Calculated properties

KZn6S6Cl (space group Pmn21) by r2SCAN+rVV10 => formation energy from the elements -1.1 eV/atom
Hf2GeO5 (space group P21/c) by HSE06 => formation energy from the elements -3.0 eV/atom